reaction Ru(acac)3* → Ru(acac)2* + acac* on Ru(10-15) precovered with 5.9 CO per nm², 1.69 nm² cell, acac: acetylacetonate by optB88-vdW//rev-vdW-DF2 (remark: the same calculation in rev-vdW-DF2 missed its lab check on clean surfaces' barriers; any barrier to entering the layer is left out) => energy of the transition state relative to the gas-phase reactant -3.89 eV